Calculated properties

Ta$_{2}$Mo$_{3}$ [Fmmm, no. 69]; LDA; density of states N(E) averaged over approximately E$_{F}$ ± 0.2 eV: 0.549 states/eV per atom
Ti$_{2}$Ni$_{2}$InBi [I$\bar{4}$2d, no. 122]; PET-OMat-S (machine-learned potential); incompressibility: 106 GPa
NaICl$_{2}$ [C2/c, no. 15], -1% (001) biaxial strain; HSE06; calculated band gap: 2.85 eV
HfCuZn6 [P4/mmm]; HISS; volume per atom: 15.0 Å^3/atom
MgPtZn [Pm]; r2SCAN; E$_{f}$: -0.58 eV per atom
Tl$_{2}$H$_{2}$I$_{3}$Br [Fmm2, no. 42], +0.5% (001) biaxial strain; PBEsol (remark: without LO-TO splitting); highest-frequency Γ mode without LO–TO splitting: 1132 cm^-1
Sc$_{2}$Zr$_{2}$Cu [I4/mmm, no. 139], in the Sc$_{2}$Zr$_{2}$Ag lattice; HSE06; calculated band gap: 0.00 eV
Ag3Tl2BiO6 [C2/m]; HSE06; polycrystalline shear wave velocity: 1.652 km s⁻¹; θ$_{D}$^el: 216.7 K
BaB$_{2}$ZrS$_{3}$O$_{3}$ [P1, no. 1]; HISS; volume per atom: 17.7 Å^3/atom
CuCd2GaS4 [I-4]; PBEsol; volume per atom: 21.2 Å^3/atom
GeSi$_{8}$C [R3m, no. 160], under 16 GPa pressure; LDA; volume per atom: 15.7 Å^3/atom
Zn$_{2}$Si$_{2}$P$_{2}$SbAs [P1, no. 1]; r2SCAN; ρ: 4.312 g/cm^3; mean NN distance: 2.339 Å; length of lattice vector a: 5.597 Å; length of lattice vector b: 5.624 Å; unit-cell parameter c: 6.690 Å; mean interatomic distance between arsenic and its 4 nearest neighbouring atoms: 2.434 Å
ZnPtPd$_{2}$ [P4/mmm, no. 123]; r2SCAN; volume per atom: 14.6 Å^3/atom
Ca3La3Rh3PdPt2 [C2]; PET-OMat-S (machine-learned potential); E$_{f}$: -0.75 eV per atom
In$_{2}$Ga$_{2}$As$_{3}$Sb [P3m1, no. 156]; GAM (remark: without LO-TO splitting); highest-frequency Γ mode without LO–TO splitting: 229 cm^-1
TiIrGe [P$\bar{6}$m2, no. 187]; PBEsol; incompressibility: 212 GPa
ZnTaPt$_{2}$ [Pmm2, no. 25]; PBEsol; polycrystalline Poisson's ratio ν (Hill average): 0.358; polycrystalline longitudinal elastic wave velocity v$_{l}$: 4.310 km s⁻¹; polycrystalline shear wave velocity: 2.026 km s⁻¹; θ$_{D}$^el: 273.6 K
SnGe3 [P3m1], -1% uniaxial strain along [11-20]; r2SCAN; volume per atom: 25.6 Å^3/atom
Ga2BiSbSe8 [Cmmm]; r2SCAN; lowest zone-center optical phonon frequency (negative if imaginary): -83.46 cm^-1
YAlPAs [P3m1]; PBEsol; E$_{f}$: -0.63 eV per atom
LiVTe2 [P63/mmc], +1% biaxial strain in the (0001) plane; HSE06; calculated min. direct gap: 0.544 eV; ΔE vs. the undeformed cell: 1.613 meV atom⁻¹; direction-averaged in-plane stress σ$_{ip}$ (positive for tension): 1.229 GPa
Sc$_{2}$NiGa [P4/mmm, no. 123]; MACE-MPA-0 (machine-learned potential) (remark: without LO-TO splitting); highest-frequency Γ mode without LO–TO splitting: 209 cm^-1
SbGaO$_{3}$ [Pcca, no. 54]; LDA (VWN); calculated min. direct gap: 1.582 eV
AgCaCoH6 [F-43m]; LDA; conduction-band effective mass: 0.68 m_e
Pt$_{4}$InGa$_{3}$Ge$_{4}$ [P$\bar{4}$3m, no. 215]; PBEsol; density of states N(E) averaged over approximately E$_{F}$ ± 0.4 eV: 0.319 states/eV per atom; polycrystalline shear modulus in the Voigt-Reuss-Hill approximation: 25.48 GPa; E$_{VRH}$: 71.65 GPa; C$_{11}$: 157.1 GPa; C$_{12}$: 112.4 GPa; C$_{44}$: 27.81 GPa
OsSb4 [C2221]; r2SCAN; ρ: 8.762 g/cm^3; mean NN distance: 2.638 Å; length of lattice vector a: 6.150 Å; length of lattice vector b: 12.48 Å; unit-cell parameter c: 6.686 Å; mean bond length between the Sb site and its 4 nearest neighbours: 2.814 Å
SrMgO$_{2}$ [P4/nmm, no. 129]; PBEsol; E$_{f}$: -2.68 eV per atom
AuAg$_{5}$ [P$\bar{6}$2m, no. 189]; PBEsol; room-temperature resistivity: 2.6 micro-ohm cm
C$_{3}$Si$_{5}$ [I$\bar{4}$2m, no. 121]; LDA (remark: doubtful: the gap is so narrow that the bands may be crossed or inverted); calculated band gap: 0.11 eV
Y$_{2}$ZnPt$_{3}$ [R$\bar{3}$m, no. 166]; PET-OMat-S (machine-learned potential); C$_{44}$: 33.24 GPa; polycrystalline Poisson's ratio ν (Hill average): 0.316; polycrystalline longitudinal elastic wave velocity v$_{l}$: 4.127 km s⁻¹; polycrystalline shear wave velocity: 2.140 km s⁻¹; θ$_{D}$^el: 268.5 K
Hf$_{6}$Nb$_{2}$MoIn$_{3}$ [Cmmm, no. 65]; PET-OMat-S (machine-learned potential); volume per atom: 20.8 Å^3/atom
NiZnAl [P4$_{2}$/mmc, no. 131]; HSE06 (remark: without LO-TO splitting); highest-frequency Γ mode without LO–TO splitting: 338 cm^-1